First-principles data

| formula | symmetry | case | method | remark | result |
|---|---|---|---|---|---|
| barium silver silicide (BaAgSi) | P63/mmc, #194 | (11-20)-oriented surface, film thickness 8.7 Å | HISS | - | mean density of states in a window of roughly ±0.2 eV centred on EF 0.657 states/eV per atom |
| TaRuAu | I4mm | - | MACE-MPA-0 (machine-learned potential) | - | incompressibility 200 GPa |
| NbMo3S7Se | Pm | neutral Se-on-Mo antisite (next to 6 S), 24-atom cell | rVV10 | - | mean density of states in a window of roughly ±0.4 eV centred on EF 0.250 states/eV per atom |
| lanthanum gold gallium silicide (LaAu2GaSi) | P4/nmm, #129 | (100)-oriented surface, film thickness 4.3 Å | HSE06 | doubtful: it includes the strain energy of another functional's geometry | E_surf 1.18 J/m2 |
| palladium zirconium tungsten selenide (PdZrWSe6) | Cm, #8 | two-dimensional structure, 1L | rVV10 | - | mean density of states in a window of roughly ±0.2 eV centred on EF 0.294 states/eV per atom |
| Mg-Y compound Mg2Y | I41/amd, #141 | (001)-oriented surface, film thickness 13.8 Å | LDA | - | mean density of states in a window of roughly ±0.2 eV centred on EF 1.207 states/eV per atom |
| W-Co-Pt compound WCo2Pt | I-4m2, #119 | (100)-oriented surface, film thickness 3.7 Å | HSE06 | - | electron work function 4.67 eV |
| Cu4In4Se5S3 | Imm2, #44 | - | optPBE-vdW | - | R at 589 nm 27.29 %; index of refraction at 589 nm 2.825; optical extinction coefficient at a wavelength of 589 nm 0.954; index of refraction at 193 nm 1.993; optical extinction coefficient at a wavelength of 193 nm 1.797 |
| Hf2PtAu | - | (001) film, about 13 Å thick (on the ordered crystal's own axes) | v2-sregTM | - | electron work function 3.27 eV |
| Ca-Pt-Cu-Ga compound Ca2Pt3CuGa4 | P-4m2, #115 | neutral Ga-on-Pt antisite defect (4-fold site), periodic cell with 30 atoms | r²SCAN+D3(BJ) | - | mean density of states in a window of roughly ±0.4 eV centred on EF 0.423 states/eV per atom |
| iron germanide (Fe13Ge3) | Pm-3m, #221 | Co replacing Ge, 1/6 substitution | r2SCAN | - | mean density of states in a window of roughly ±0.4 eV centred on EF 0.588 states/eV per atom; spin polarization ratio near the Fermi energy -39.70 %; total magnetization of the cell 69.35 Bohr magnetons; maximum local spin moment 2.863 Bohr magnetons |
| Hf2ZrRu3Ge2Si | Amm2, #38 | - | LDA | - | mean density of states in a window of roughly ±0.4 eV centred on EF 0.477 states/eV per atom |
| Mg2PdSn2 | I41/amd | - | N12 | - | mean density of states in a window of roughly ±0.2 eV centred on EF 0.278 states/eV per atom |
| platinum zinc silicide (Pt7ZnSi2) | I4/mmm, #139 | Ag replacing Pt (11-fold site), 1/21 substitution | r2SCAN | - | substitution energy E_sub 0.79 eV |
| Al4AsSb3 | I-42m | - | PBEsol | - | incompressibility 58 GPa |
| sodium rhodium fluoride (NaRhF6) | Fm-3m, #225 | O replacing F, 16.7% O-doped | v2-sregTM | - | spin polarization ratio near the Fermi energy 30.95 %; total magnetization of the cell 2.999 Bohr magnetons; maximum local spin moment 1.313 Bohr magnetons |
| Ti2Nb4CN5 | P1, #1 | - | r²SCAN+D3(BJ) | - | mean density of states in a window of roughly ±0.4 eV centred on EF 0.413 states/eV per atom |
| Sc2GaAl2N5 | Imm2 | neutral Ga vacancy, 50-atom cell, from the pure elements | HSE06 | - | E_form 7.54 eV |
| NbMo3S2Se6 | P3m1, #156 | neutral S-site vacancy (site 1 of 2), periodic cell with 36 atoms | r²SCAN+rVV10 | - | mean density of states in a window of roughly ±0.4 eV centred on EF 0.279 states/eV per atom |
| Cd10SSe5Te4 | P1, #1 | neutral Cu in an interstitial position, 40-atom cell, μi = μi(pure element) | r2SCAN | - | E_form 1.72 eV |
| In5N4P | R3m, #160 | (11-20)-oriented surface, film thickness 3.6 Å | HSE12 | - | VBM depth below vacuum 6.13 eV |
| La-Pd-Au-Sn compound LaPdAuSn2 | P21/m, #11 | (010)-oriented surface, film thickness 6.9 Å | PBEsol | - | E_surf 1.07 J/m2 |
| La-Pd-Au compound La5Pd2Au | I4/mcm, #140 | neutral Pd-site vacancy, periodic cell with 32 atoms | HSE06 | - | mean density of states in a window of roughly ±0.4 eV centred on EF 0.909 states/eV per atom |
| RuRhPtAl3 | Amm2 | (010) surface, 4.2 Å film | HSEsol | - | calculated band gap 0.00 eV |
| montroydite (HgO) | Pnma, #62 | Mn replacing Hg, 1/16 substitution | PBEsol+DMFT | - | largest long-lived d-shell local moment in the paramagnetic state 3.900 Bohr magnetons; largest instantaneous d-shell magnetic moment 3.978 Bohr magnetons |
| InClBr2 | P1, #1 | Te replacing Cl (site 2 of 2), 1/8 substitution | r²SCAN+D4 | - | total magnetization of the cell 1 Bohr magnetons; maximum local spin moment 0.602 Bohr magnetons |
| Sr-Ir-Ga compound Sr3Ir2Ga4 | C2/m, #12 | (010)-oriented surface, film thickness 8.9 Å | HSE06 | - | calculated band gap 0.00 eV |
| vanadium aluminum germanide (V6AlGe) | Pm-3, #200 | - | HISS | - | mean density of states in a window of roughly ±0.4 eV centred on EF 0.699 states/eV per atom; spin polarization ratio near the Fermi energy -52.20 %; maximum local spin moment 0.389 Bohr magnetons |
| InSbSSe2 | - | two-dimensional structure | PBEsol | doubtful | VBM depth below vacuum 5.32 eV |
| La-Ir-Sn compound La6IrSn2 | P-62m, #189 | (10-10)-oriented surface, film thickness 7.3 Å | r2SCAN | - | electron work function 2.61 eV |
| Heusler MnCo2Si | Fm-3m, #225 | Rh replacing Mn, 1/8 substitution | r2SCAN | - | substitution energy E_sub 1.50 eV |
| Y-Ni-Ga compound YNi4Ga6 | P-6m2, #187 | neutral Ga-site vacancy (12-fold site), 33-atom cell, μi = μi(pure element) | PBEsol | - | E_form 2.04 eV |